Computed values

When C₂MnSc₂ (#12) is calculated with PET-OMat-S (machine-learned potential) (remark: without LO-TO splitting), the highest-frequency Γ mode without LO–TO splitting is 746 cm-1.